Simulation summary

transition-state theory on optB88-vdW//r2SCAN+rVV10 gives MoOF4 adsorbed on bare Pt(111) (1.07 nm² cell) (remark: not checked against measurements; its electronic state is in doubt) an Arrhenius activation energy of molecular desorption at 250 °C of 0.42 eV, a log10 of the molecular desorption rate constant in s⁻¹ at 150 °C of 10.9, a log10 of the molecular desorption rate constant in s⁻¹ at 250 °C of 11.9, a log10 of the molecular desorption rate constant in s⁻¹ at 350 °C of 12.5 and a log10 of the molecular desorption rate constant in s⁻¹ at 450 °C of 12.9.

r2SCAN+rVV10 gives the band of the rock of CH3 bonded to N (mixed with the antisymmetric deformation of CH3 bonded to N; the highest in wavenumber of 3 such; one mode per cell) at the reacting site after the step SiMe3(NMe2) → SiMe3* + NMe2* on pristine (0001) facet of alpha-Al$_2$O$_3$ (slab model with a cell area of 1.4 nm²) (remark: such values missed their lab check in r2SCAN+rVV10; the product may have lower forms) a ν̃_harm of 1278 cm-1.

PBEsol gives random substitution of nitrogen by boron in trigonal Ta$_2$N (#164) (3.0 defects per 100 lattice sites, i.e. 9% of the N sublattice) a typical B–B NN distance of 4.73 Å, a typical nearest-neighbor distance from B to N of 3.07 Å, a typical nearest-neighbor distance from B to Ta of 2.19 Å, a typical N–N NN distance of 3.08 Å, a typical nearest-neighbor distance from N to Ta of 2.15 Å and a typical Ta–Ta NN distance of 2.95 Å.

PBEsol gives random substitution of aluminum by titanium in tetragonal Al$_3$Ti (#139) (tetragonal D022, Al-site defect fraction 16%, equivalent to 12.0 in every 100 lattice sites) a typical Ti–Ti NN distance of 2.80 Å, a typical nearest-neighbor distance from Ti to Al of 2.72 Å and a typical Al–Al NN distance of 2.74 Å.

harmonic transition-state theory on RPBE//rev-vdW-DF2 gives the reaction RhH(PF3)4* + H* → Rh(PF3)4* + H2* on Al/Rh-terminated RhAl(110) (remark: the barrier may be too low, as DFT didn't follow the whole path) a log10 of the forward rate constant in s⁻¹ at 200 °C, per site at unit coverages of 4.8, a log10 of the forward rate constant in s⁻¹ at 300 °C, per site at unit coverages of 6.4, a log10 of the forward rate constant in s⁻¹ at 400 °C, per site at unit coverages of 7.5 and a log10 of the backward rate constant in site⁻¹ s⁻¹ at 300 °C and unit coverages of 9.8.

transition-state theory on optB88-vdW//r2SCAN+rVV10 gives bis(ethylcyclopentadienyl)ruthenium adsorbed on a full inhibitor layer of ethanethiol (bound by EtSH → C2H5S* + ½ H2; 6.3 per nm²), less one molecule per cell, on bare Ru(0001) surface (1.57 nm² periodic slab model) (remark: not checked against measurements; with estimated vibrations) an Arrhenius activation energy of molecular desorption at 250 °C of 0.67 eV, a log10 of the molecular desorption rate constant in s⁻¹ at 150 °C of 10.3, a log10 of the molecular desorption rate constant in s⁻¹ at 250 °C of 11.8 and a log10 of the molecular desorption rate constant in s⁻¹ at 350 °C of 12.8.

rev-vdW-DF2 predicts that C2H2 adsorbed on Ir(211) has a change in zero-point energy upon adsorption of 0.1 eV, a net adsorbate charge (Bader partitioning of the electron density) of -0.33 e, a Δφ on adsorption at 1.09 nm² per adsorbate of -0.27 eV and a largest harmonic frequency of the adsorbed species of 2990 cm-1.

HSE06 on r2SCAN geometries predicts that the perfect dislocation of pure screw character in cubic Ge (#227) (Burgers vector 1/2⟨110⟩, line along ⟨110⟩, core structure: shuffle set, in the middle of a six-membered ring, dipole array with cores 19 Å apart) (remark: not checked against measurements; the cell has little or no gap, so it may not be converged) has a line energy of the dislocation, sum of core energy and elastic strain energy of 0.959 eV/Å.

LAK on r2SCAN geometries gives an O atom (bonded to 3 In; to 3 In and 1 Zn without the defect; 2.67 Å from the defect) at an O vacancy holding one H (charge -1; as H on metal; the missing O was bonded to 1 In, 1 Ga and 2 Zn; nearest metals Ga at 1.7 Å, Zn at 2.1 Å, In at 2.5 Å, Zn at 2.9 Å and Zn at 3.5 Å) in amorphous In-Ga-Zn oxide (In:Ga:Zn = 4:2:3) (remark: such values missed their lab check; a learned potential made the glass; it may ionize in a larger cell; metals trap two of the electrons, and in HSE06 such forms are almost never as stable as charge +1) a C_Q(¹⁷O) of 4.32 MHz.

HSE06 gives H_i in amorphous InGaZnO$_4$ generated with a cooling rate of 3 K/ps (mean over 3 sites with 1×In + 1×Ga around each) (remark: a learned potential made the glass; not checked against measurements; in r2SCAN it would probably ionise first at some sites; a larger cell would probably lower r2SCAN's barrier at most sites) an E$_a$,min of the single hop from H on metal to hydroxyl, q = -1 of 0.88 eV.

optB88-vdW//rev-vdW-DF2 predicts that an adlayer of cod on Si-terminated PtSi(011) (axes b < a < c) (1.58 nm² cell, cod: 1,5-cyclooctadiene) (remark: not checked against measurements; lies above a mixture of thinner and denser layers in rev-vdW-DF2) has a mean adsorption energy (per adsorbate, negative for favorable adsorption) at a surface density of 1.3 nm⁻² of -2.00 eV.

ωB97M-V//ωB97X-D3(BJ) gives the gas-phase dissociative ionization e⁻ + Si(OMe) → Si + OCH3⁺ (rearranged) + 2 e⁻ (remark: not checked against measurements) a reaction threshold energy from thermochemistry at 0 K of 11.71 eV.